Calculated properties

one added water molecule (whole or as two hydroxyls) in amorphous InGaZnO4 of low density (5.24 g/cm³), at a site beside a void where it rests at charge 0 as two hydroxyls, with O bonded to Zn at 2.10 Å, Zn at 2.25 Å, In at 2.26 Å, and O bonded to Ga at 1.93 Å, Zn at 1.95 Å; DD-PBE0 (remark: a learned potential made the glass; not checked against measurements, and a related check on crystals missed; one site in one model); energy of the hydroxyl pair with respect to the undissociated molecule: -0.08 eV
single water molecule incorporated molecularly or as two hydroxyl groups in amorphous indium gallium zinc oxide (In:Ga:Zn = 3:1:1), at a site beside a void where it rests at charge 0 as two hydroxyls, with O bonded to Zn at 2.04 Å, Zn at 2.08 Å, Zn at 2.12 Å, and O bonded to Ga at 2.10 Å, In at 2.12 Å, Zn at 2.12 Å; HSE06 (remark: a learned potential made the glass; not checked against measurements, and a related check on crystals missed; one site in one model); energy of the hydroxyl pair with respect to the undissociated molecule: -0.50 eV